trigonal BaSi2 (space group P-3m1) / WC / D(E) averaged from about 0.2 eV below to about 0.2 eV above EF: 0.349 states/eV per atom / average vF: 5.763 10⁵ m/s
MoAu3Ni (space group C2/c, no. 15) / N12 / D(E) averaged from about 0.2 eV below to about 0.2 eV above EF: 0.911 states/eV per atom
TiNbTe (space group P4/nmm, no. 129), in the unit cell of TiNbSe / HSE06+D3(BJ) / D(E) averaged from about 0.2 eV below to about 0.2 eV above EF: 0.546 states/eV per atom
ScCd2Zn (space group Fm-3m, no. 225), in the unit cell of ScAu2Zn / mBEEF / D(E) averaged from about 0.2 eV below to about 0.2 eV above EF: 0.299 states/eV per atom / average vF: 8.116 10⁵ m/s
Tl2CuCl2Br2 (space group I4/mmm, no. 139), +2% isotropic strain within the (110) plane / vdW-DF-cx / D(E) averaged from about 0.2 eV below to about 0.2 eV above EF: 0.508 states/eV per atom
MgDy2S3 (space group P-3m1, no. 164) / HSE06 / D(E) averaged from about 0.2 eV below to about 0.2 eV above EF: 0.670 states/eV per atom / spin polarization near EF: -81.37 % / largest local magnetic moment (spin contribution): 4.173 μB
Ba2ZnAl (space group Imm2, no. 44), -2.25% biaxial (100) strain at constant perpendicular cell length / r2SCAN (remark: doubtful: the k-mesh, or the interpolation on it, may be too coarse) / D(E) averaged from about 0.2 eV below to about 0.2 eV above EF: 0.750 states/eV per atom / average vF: 3.805 10⁵ m/s / energy difference ΔE with respect to the unstrained lattice: 7.665 meV per atom
MnIr3Al2 (space group P-3m1, no. 164), at 5 GPa / vdW-DF-C09 / D(E) averaged from about 0.2 eV below to about 0.2 eV above EF: 0.349 states/eV per atom / spin polarization near EF: 90.72 % / largest local magnetic moment (spin contribution): 3.410 μB
CrPt4CoP (space group P4/mmm, no. 123) / AM05 (remark: doubtful) / D(E) averaged from about 0.2 eV below to about 0.2 eV above EF: 1.158 states/eV per atom / spin polarization near EF: 88.08 % / largest local magnetic moment (spin contribution): 2.512 μB
La2TiZnAs2O2 (space group P-4m2, no. 115), -1.5% strain applied along the [100] axis / LDA / D(E) averaged from about 0.2 eV below to about 0.2 eV above EF: 0.539 states/eV per atom
simple cubic Sn / r2SCAN / D(E) averaged from about 0.2 eV below to about 0.2 eV above EF: 0.552 states/eV per atom / arithmetic mean of the Voigt and Reuss shear moduli: 18.14 GPa / polycrystalline Young's modulus (Hill): 48.82 GPa / C44: 6.10 GPa / νH: 0.346; vs expt.: Sn (I41/amd): Poisson's ratio = 0.33 (293 K, annealed); Sn (tetragonal, I41/amd): shear modulus = 20.38 GPa (polycrystal); Sn (β, I41/amd): Young's modulus = 54 GPa
ZrMoCN (space group R3m), at 12 GPa / PBEsol / D(E) averaged from about 0.2 eV below to about 0.2 eV above EF: 0.345 states/eV per atom / average vF: 5.352 10⁵ m/s